Calculated properties

At the DFT-HSE06 level, Ag₂SbInTe₄ (space group C2, #5) (remark: doubtful) shows a mean electron mass of 0.33 electron masses.

According to r²SCAN+D3(BJ), COSe (space group R3m, #160) (biaxially strained by +3% in the (10-10) plane) has an energy relative to the unstrained cell of 2.182 meV/atom and a mean in-plane stress, positive in tension of 0.444 GPa.